Formula; Space group; Functional; Result
COSc2; R-3m, no. 166; DFT (PBEsol); theoretical Eg^dir 0.398 eV
In4Sn; C2/m; SG4; theoretical electronic band gap 0.00 eV